Calculated properties

KTl2BiCl6 (R3) | r²SCAN+rVV10 | hole mass (in the ab plane): 3.3 m_e | hole mass (along c): 12 m_e